Compound & Space group & Functional & Remark & Enthalpy of mixing ΔH_mix from the C2/m end members Sn2TaSe4Te2 and Zr2TaSe4Te2 [meV atom⁻¹] \\
\hline
ZrSnTaSe4Te2 & Cm & HSE06 hybrid DFT & doubtful: it includes the strain energy of another functional's geometry & -8.568 \\